Simulation summary

compound  symmetry  case  functional  remark  result
Ti<sub>3</sub>Ga<sub>2</sub>  R-3m  -  PBEsol  -  magnetization M 0.1 μB per atom
CdHg<sub>2</sub>Te<sub>3</sub>  P3m1  -  r2SCAN+D3(BJ)  -  theoretical energy gap 0.0 eV
MnBeZn<sub>2</sub>O<sub>4</sub>  I-42m  -1.6% uniaxial strain along [110]  r2SCAN  -  lowest zone-center optical phonon frequency (negative if imaginary) 141.0 cm^-1
ordered Al<sub>1.5</sub>Ga<sub>0.5</sub>CO  Fmm2  +1.6% uniaxial strain along [010]  r2SCAN  without LO-TO splitting  highest Γ-point phonon frequency 825 cm^-1
ordered AgAlSe<sub>1.5</sub>Te<sub>0.5</sub>  C2  -2% biaxial strain in the (001) plane  PET-OMAD-S (machine-learned potential)  -  elastic strain energy 4.297 meV/atom; mean in-plane stress (negative in compression) -1.320 GPa
LiGaS<sub>2</sub>  I-42d  -  PET-MAD-S 1.6+D3(BJ) (machine-learned potential)  -  ΔE<sub>f</sub> -1.3 eV per atom
La2TiNbGe2  P-4m2  -  r2SCAN  -  density of electronic states g(E) within roughly 0.2 eV on either side of the Fermi level 0.827 states/eV per atom
YZn<sub>3</sub>Ru<sub>2</sub>  Cmmm  -  r2SCAN+rVV10  -  density of electronic states g(E) within roughly 0.2 eV on either side of the Fermi level 0.638 states/eV per atom